Computed values

TaW [Cm] by DFT-r2SCAN => smallest tungsten–tungsten separation d_min 2.74 angstrom, distance between the nearest tantalum and tungsten atoms 2.76 angstrom
Ca5Sn2Te2 [Cmce] by r2SCAN+rVV10 => smallest tin–tin separation d_min 2.94 angstrom, distance between the nearest calcium and tin atoms 3.23 angstrom, distance between the nearest calcium and tellurium atoms 3.23 angstrom
TlCoNbS3 [P21/m] by DFT-r2SCAN => distance between the nearest cobalt and sulfur atoms 2.24 angstrom, distance between the nearest niobium and sulfur atoms 2.41 angstrom, distance between the nearest thallium and sulfur atoms 3.06 angstrom
Rh3IrPt4 [C2/m] by DFT-r2SCAN => distance between the nearest rhodium and platinum atoms 2.72 angstrom, distance between the nearest iridium and platinum atoms 2.73 angstrom
La2MgNi4Ge3 [P-4m2] by DFT-r2SCAN => distance between the nearest nickel and germanium atoms 2.39 angstrom, distance between the nearest magnesium and nickel atoms 2.50 angstrom, distance between the nearest lanthanum and nickel atoms 3.18 angstrom
ordered Sr0.5Ca0.5Au2 [Immm] by DFT-r2SCAN => smallest gold–gold separation d_min 2.73 angstrom, distance between the nearest calcium and gold atoms 3.16 angstrom, distance between the nearest strontium and gold atoms 3.30 angstrom
Zr2PSe2 [R-3m] by r2SCAN+rVV10 => distance between the nearest zirconium and phosphorus atoms 2.64 angstrom, distance between the nearest zirconium and selenium atoms 2.69 angstrom
Gd3AsS5Cl2 [Cc] by DFT-r2SCAN => distance between the nearest arsenic and sulfur atoms 2.26 angstrom, distance between the nearest gadolinium and sulfur atoms 2.74 angstrom, distance between the nearest gadolinium and chlorine atoms 2.78 angstrom
ZrAuIn [P63mc] by DFT-r2SCAN => distance between the nearest gold and indium atoms 2.73 angstrom, distance between the nearest zirconium and gold atoms 2.89 angstrom
YMnInS3 [Cmcm] by DFT-r2SCAN => distance between the nearest manganese and sulfur atoms 2.35 angstrom, distance between the nearest yttrium and sulfur atoms 2.74 angstrom, distance between the nearest indium and sulfur atoms 3.27 angstrom
La3PdGa3Ge2 [P-62m] by DFT-r2SCAN => distance between the nearest palladium and gallium atoms 2.75 angstrom, distance between the nearest gallium and germanium atoms 2.93 angstrom, distance between the nearest lanthanum and palladium atoms 2.99 angstrom
C6H6CdN8O4 [C2/c] by r2SCAN+rVV10 => distance between the nearest carbon and hydrogen atoms 1.08 angstrom, distance between the nearest carbon and oxygen atoms 1.25 angstrom, smallest nitrogen–nitrogen separation d_min 1.29 angstrom, distance between the nearest carbon and nitrogen atoms 1.32 angstrom, distance between the nearest cadmium and oxygen atoms 2.27 angstrom
Sr8PdGe2 [C2/m] by DFT-r2SCAN => distance between the nearest strontium and germanium atoms 3.16 angstrom, distance between the nearest strontium and palladium atoms 3.24 angstrom
TaMo5 [C2/m] by DFT-r2SCAN => smallest molybdenum–molybdenum separation d_min 2.70 angstrom, distance between the nearest tantalum and molybdenum atoms 2.77 angstrom
KCrSnS4 [Pm] by DFT-r2SCAN => distance between the nearest chromium and sulfur atoms 2.44 angstrom, distance between the nearest tin and sulfur atoms 2.54 angstrom, distance between the nearest potassium and sulfur atoms 3.18 angstrom
Y4Ni2GaGe4 [C2/m] by DFT-r2SCAN => distance between the nearest nickel and germanium atoms 2.36 angstrom, distance between the nearest gallium and germanium atoms 2.77 angstrom, distance between the nearest yttrium and germanium atoms 2.88 angstrom